{"formula": "ordered HgS0.5Se0.5", "sg": "#122", "xc": "MACE-MPA-0 (machine-learned potential)", "volume [Å³ per atom]": 29.0}
{"formula": "AlBP2", "sg": "R3m", "case": "+2.4% shear strain between [1-100] and [0001]", "xc": "DFT (PBEsol)", "energy relative to the unstrained cell [meV/atom]": 1.704, "shear stress [GPa]": 1.428}
{"formula": "Cu1 Hg2 In1 Te4", "sg": "#8", "xc": "DFT (PBEsol)", "bulk modulus [GPa]": 44}
{"formula": "Ag1 Ba1 Cd2 Ge1", "sg": "#107", "xc": "PET-MAD-S 1.6 (machine-learned potential)", "lowest optical phonon at the zone centre (negative if imaginary) [cm⁻¹]": 68.66}
{"formula": "Cs2PbCl2At2", "sg": "I4/mmm", "xc": "AM05", "computed band gap [eV]": 2.30}
{"formula": "rock salt ZnO", "sg": "#225", "case": "-0.5% [111] uniaxial strain", "xc": "HSE06 hybrid DFT", "computed band gap [eV]": 2.75, "experiment": "unstrained ZnO (wurtzite, P63mc): band gap = 3.2 eV"}
{"formula": "AlInN2", "sg": "P-4m2", "xc": "DFT-LDA", "energy of mixing from AlN and InN in the F-43m structure [meV/atom]": 52.64}
{"formula": "K4SSe", "sg": "P4/mmm", "xc": "LAK", "formation energy [eV per atom]": -1.29}
{"formula": "ordered AlP0.6Sb0.4", "sg": "#160", "xc": "r2SCAN+D3(BJ)", "mean electron effective mass [electron masses]": 0.35}
{"formula": "Rh1 Ru1 V1 Zn1", "sg": "#216", "xc": "r2SCAN meta-GGA", "formation energy [eV per atom]": -0.45}
{"formula": "Ga2 In5 P3 Sb4", "sg": "#160", "xc": "DFT (PBEsol)", "elastic constant C44 [GPa]": 22.08, "Poisson's ratio (Hill average)": 0.304, "Vickers hardness (empirical estimate) [GPa]": 3.444, "longitudinal speed of sound in a polycrystal [km/s]": 3.911, "transverse speed of sound in a polycrystal [km/s]": 2.075, "elastic Debye temperature [K]": 224.8}
{"formula": "Au1 P1 Sr2", "sg": "#166", "xc": "PBEsol0", "computed smallest direct gap [eV]": 1.550}
{"formula": "Ba1 Ga1 Mg1 Sn2", "sg": "#119", "xc": "r2SCAN meta-GGA", "lattice constant a [Å]": 4.734, "lattice constant c [Å]": 12.77, "density [g/cm³]": 5.440, "mean distance to the nearest neighbour [Å]": 3.048}
{"formula": "ordered Mg0.75Zn0.25O", "sg": "#166", "xc": "HSE12", "computed band gap [eV]": 5.71}
{"formula": "ordered Ta1.5Nb1.5C2", "sg": "#38", "xc": "PET-OMat-S (machine-learned potential)", "shear modulus (Hill average) [GPa]": 106.2, "Young's modulus (Hill average) [GPa]": 279.8, "highest zone-centre vibration of the computed cell [cm⁻¹]": 531.7, "energy of mixing from Nb3C2 and Ta3C2 in the P4/mbm structure [meV/atom]": 1.905, "Poisson's ratio (Hill average)": 0.317, "longitudinal speed of sound in a polycrystal [km/s]": 5.811}
{"formula": "Al1 B2 P3", "sg": "#156", "xc": "HSE06 hybrid DFT", "volume [Å³ per atom]": 14.3}